Formula  Case  Method  Remark  Result
hydroxylated monoclinic ZrO₂ (-111) facet with 4.5 μ-OH groups per nm²  surface Zr atom (bonded to 6 O, and to O of the adsorbate; 1.6 Å below the adsorbate-free surface's top heavy atom; one of 2 alike) beside intact adsorbed Si(nPr)(OMe)3, coverage 0.75 per nm²  r²SCAN ΔSCF on r²SCAN+rVV10 geometries  its lab check passed, but had no case like this; a bond of the surface opens; less sure for a transition metal in a compound  core-level Zr 3d5/2 binding-energy shift (relative to the substrate's own line) 0.05 eV; initial-state part of the Zr 3d5/2 shift (relative to the substrate's own line) -0.04 eV; final-state (screening) part of the Zr 3d5/2 shift (relative to the substrate's own line) 0.09 eV
bare a-Al₂O₃  Zr atom (in Cl3Zr; bonded to 3 Cl, and to 2 O of the surface) of reacted ZrCl4 (split into Cl3Zr (on Al and O) and Cl (on Al)), coverage 0.90 per nm²  r²SCAN ΔSCF on r²SCAN+rVV10 geometries  not checked against measurements; one small patch, and a learned potential made the glass; other products may be lower; less sure for a transition metal in a compound  core-level Zr 3d5/2 binding-energy shift (relative to Zr bonded to 4 Cl in gaseous ZrCl4) -0.66 eV; initial-state part of the Zr 3d5/2 shift (relative to Zr bonded to 4 Cl in gaseous ZrCl4) 0.14 eV; final-state (screening) part of the Zr 3d5/2 shift (relative to Zr bonded to 4 Cl in gaseous ZrCl4) -0.80 eV
(10-10)-oriented AlN whose outermost Al atoms each carry one OH and whose outermost N atoms each carry one H  Zr atom (bonded to 4 Cl, and to 2 O of the surface) of intact adsorbed ZrCl4, coverage 1.08 per nm²  r²SCAN ΔSCF on r²SCAN+rVV10 geometries  not checked against measurements; the surface is metastable, as it has a lower form; less sure for a transition metal in a compound  core-level Zr 3d5/2 binding-energy shift (relative to Zr bonded to 4 Cl in gaseous ZrCl4) -2.17 eV; initial-state part of the Zr 3d5/2 shift (relative to Zr bonded to 4 Cl in gaseous ZrCl4) -1.15 eV; final-state (screening) part of the Zr 3d5/2 shift (relative to Zr bonded to 4 Cl in gaseous ZrCl4) -1.02 eV